trigonal CoNiAl (P3m1, trigonal); PBEsol; volume 11 Å³ per atom
monoclinic GeSi5N8 (Pm, monoclinic), biaxial ε∥ = +0.5%, (010) plane; PBEsol; calculated band gap 4.0 eV